DFT results

[GGA-PBE] Ge2SiN4 (Imma, no. 74): CBM effective mass = 0.41 m₀
[rSCAN] Ni2PdIn3 (Cmmm, no. 65): density of electronic states g(E) within roughly 0.2 eV on either side of the Fermi level = 0.471 states/eV per atom